{"formula": "SnSb₂Te₄", "sg": "R3̄m, rhombohedral", "case": "sheet, thickness 1 layer", "xc": "rVV10", "enthalpy of formation [eV atom⁻¹]": -0.11}